Calculated properties

| formula | symmetry | case | theory | result |
|---|---|---|---|---|
| CrTi₂ | Cmcm | -1.5% biaxial strain parallel to (001) | r2SCAN meta-GGA | lattice constant a 3.022 Å; lattice constant b 12.63 Å; lattice constant c 4.661 Å; density 5.515 g/cm³; mean distance to the nearest neighbour 2.420 Å; shortest distance from Cr to its first shell of neighbours 2.414 Å |
| MoScC₂ | P6₃/mmc | - | HSE06 hybrid DFT | volume 10.9 Å³/atom |
| InGeTe₃ | R-3 | - | PET-OMAD-S+D3(BJ) (machine-learned potential) | elastic constant C44 13.86 GPa; Poisson's ratio (Hill average) 0.307 |
| Cd₈S₆TeSe | Pm | - | DFT (PBEsol) | formation energy -0.59 eV/atom |